| compound | symmetry | system | theory | calculated smallest direct gap [eV] |
|---|---|---|---|---|
| Ga1 Hf2 Pt2 Sb1 | I-42d | - | DFT-HSE06 | 1.317 |
| Hg1 Pb2 S6 Sn3 | Cm | - | vdW-DF-cx | 0.756 |
| Hg1 Mg1 S5 Zn3 | R3m | fixed CdHgZn3S5 cell | DD-r²SCANH+SOC | 2.386 |
| Au1 Cl1 O2 Sr2 | R-3m | - | WC | 2.704 |
| Al1 F5 K2 | P4/mmm | - | MS0 | 7.302 |
| Al2 S1 Se2 | Cm | fixed Ga2Se2S cell | rev-vdW-DF2 | 2.159 |
| Al2 In1 N3 | I-4m2 | biaxial ε_∥ = +1%, (001) plane | DFT-PBEsol | 1.696 |
| GePb2Si2C4Sn | P1 | +0.5% uniaxial strain along [001] | DFT-PBEsol | 0.521 |